{"compound": "am-InGaZnO4", "system": "O atom (bonded to 2 In, 1 Ga and 1 Zn; 3.70 Å from the defect) at interstitial H (charge +1; as a hydroxyl; nearest metals Zn at 2.5 Å, Zn at 2.5 Å, In at 2.6 Å, In at 2.8 Å and In at 3.1 Å)", "method": "DFT-r2SCAN", "remark": "not checked against measurements; a learned potential made the glass; includes a lasting rearrangement of the glass; without the cell's charged background, about 0.2 eV higher per unit of positive charge; with the core hole its sign may differ", "initial-state O 1s binding energy relative to the average for oxygen in the defect-free film [eV]": 0.49, "O 1s binding energy shift in the initial-state approximation, relative to the same atom without the defect [eV]": 0.01}